Within TASK on r2SCAN geometries, InGaZnO₄ in the R3m structure with 11.1% Tl occupancy of the Zn positions (dopant density 1.4×10²¹ cm⁻³) (crystal with Ga and Zn in separate layers, periodic array of neutral dopants, at the undoped r2SCAN lattice, no spin-orbit coupling) (remark: not checked against measurements; its carriers are neither clearly free nor bound) is found to have a mean energy of the majority-spin Tl s level in the conduction band (above the valence band edge) of 2.90 eV, a bottom of the majority-spin Tl s level in the conduction band (above the valence band edge) of 2.70 eV, a top of the majority-spin Tl s level in the conduction band (above the valence band edge) of 3.03 eV, a filling of the majority-spin Tl s level in the conduction band of 89 % and a share on Tl of the majority-spin Tl s level in the conduction band of 35 %.